According to r2SCAN+rVV10, from the Fermi surface, rhombohedral Sn2MgAs2 [R-3m] has a mean plasma frequency of 3.71 eV.
According to DFT (r2SCAN), rhombohedral ErKTe2 [R-3m] (remark: 4f levels left out) has a computed band gap of 1.68 eV.
At the DFT (r2SCAN) level, the (107) tetragonal Zn2MnSr2As2O2 surface [I4/mmm] shows a surface energy of 0.79 J/m2.
At the DFT (r2SCAN) level, monoclinic InPd2Y4Ge4 [C2/m] shows a density of 7.06 g/cm³, an energy above competing phases of -15 meV/atom, a cohesive energy of 4.83 eV/atom and a states at Fermi level of 0.26 per eV per atom.